First-principles data

terbium-doped ZrO2 in the polar Pca2_1 phase, Tb on 18.8% of cation sites with compensating V_O on 4.69% of O sites (zero external stress, one Zr26Tb6O61 SQS supercell, one domain, index 1 for the long axis and 3 for the polar axis, pointing along P relative to fluorite) was studied in r2SCAN+rVV10 (remark: not checked against measurements; the polar phase is strongly distorted; a more distorted form of the stress-free polar phase is lower), where its C44 equals 65 GPa, its C55 equals 56 GPa and its C66 equals 73 GPa.